DFT results

Crystal & Space group & Method & Remark & Total magnetic moment per atom [Bohr magnetons per atom] \\
\hline
Cu3Ga3SiTe8 & P-4 & HSE06 hybrid DFT & - & 0.00 \\
strontium titanium oxide (SrTi2O5) & Pmmn, No. 59 & HSE06 hybrid DFT & - & 0.00 \\
cadmium zinc selenide (CdZn3Se4) & P-43m, No. 215 & r2SCAN+rVV10 & - & 0.00 \\
Y3In2Ga3O12 garnet & - & HSE06 hybrid DFT & - & 0.00 \\
hafnium niobium silicide (Hf2NbSi2) & P4/mbm, No. 127 & r2SCAN meta-GGA & - & 0.00 \\
calcium iridium nitride (Ca3IrN3) & Cmcm, No. 63 & r2SCAN meta-GGA & - & 0.00 \\
CoNiSi & Pnma & r2SCAN meta-GGA & the magnetic order is undecided & 0.42 \\
intermetallic CaNi3Al2 & P6/mmm, No. 191 & r2SCAN meta-GGA & - & 0.00 \\